We ran PBEsol on r2SCAN+rVV10 geometries on a Pca2_1 HfO₂ (111) slab in vacuum (5 cation layers) (ε_biaxial = +3%, bare slab, polar axis ∥ [001]) (remark: not checked against measurements) and found that its ΔE_bulk of the parent crystal at the same strain vs. the strain-free m-phase (P21/c) is 123.0 meV per cation and its E_vac(P+ face) − E_vac(P− face) is -0.73 eV.
We ran one-shot HSE06 on r2SCAN+rVV10 orbitals and geometries on a free-standing (011) film of 8 cation layers cut from polar orthorhombic (Pca21) Hf0.5Zr0.5O2 (polar axis c, Hf and Zr in alternate planes, at -1.5% biaxial strain, bare, faces named by its polarization as cut) (remark: not checked against measurements) and found that its ΔE_bulk of the parent crystal at the same strain vs. the strain-free m-phase (P21/c) is 83.9 meV per cation.
When a free-standing (111) film of 5 cation layers cut from cubic P-43m ZrO2 (at -6% biaxial strain, bare, held to its symmetry) is calculated with r2SCAN on r2SCAN+rVV10 geometries (remark: not checked against measurements), the ΔE_bulk of the parent crystal at the same strain vs. the strain-free m-phase (P21/c) is 291.6 meV per cation.